rhombohedral Ti₈C₃N₄ (space group R3̄m) was studied in DFT-r2SCAN, where its density equals 5.07 g/cm³, its energy above competing phases equals 25 meV/atom, its cohesive energy equals 6.80 eV/atom and its states at Fermi level equals 0.26 per eV per atom.

cubic TaTl₃S₄ (space group I4̄3m) was studied in a fit to the RPA's screening (on r²SCAN's bands), where its inverse range of the screening equals 1.19 Å⁻¹.